Crystal & Symmetry & System & Functional & Remark & Result \\
\hline
zinc-blende SiGe & F-43m & Rh on Si's site, an ordered alloy, net spin 0 μB at charge +1 and 1 μB at charge 0 & DD-r2SCAN & the same atoms are lower as another defect & configuration-coordinate difference ΔQ between the q = +1 and q = 0 equilibrium geometries 2.58 amu^½ Å; maximum displacement of any atom between the q = +1 and q = 0 geometries 0.12 angstrom \\
O vacancy near the SiO$_2$/4H-SiC(11$\bar{2}$0) interface & - & 3.0 Å deep in the a-SiO$_2$ layer measured from interface 2, bonded to 2 Si & HSE06 & one site in one model; a metastable level; this method missed its lab check; includes rebonding & configuration-coordinate difference ΔQ between the +2 and +1 charge states 8.5 amu^½ Å \\
near-interface Zn_Hf in an a-HfO$_2$/a-InGaZn$_4$O$_7$ stack & - & 4.7 Å deep in the a-HfO$_2$ layer measured from interface 1, bonded to 7 O & HSE06 & one site in one model; its depth differs with its charge; this method missed its lab check; includes rebonding & configuration-coordinate difference ΔQ between the 0 and -2 charge states 17.9 amu^½ Å \\
sinoite (Si$_2$N$_2$O) & - & Si vacancy defect, overall spin moment 1 μB when the defect charge is -1, 0 μB when it is -2, metastable arrangement when it is -1 & HISS & one charge is never the lowest (negative U) & configuration-coordinate difference ΔQ between the q = -1 and q = -2 equilibrium geometries 1.44 amu^½ Å; maximum displacement of any atom between the q = -1 and q = -2 geometries 0.13 angstrom \\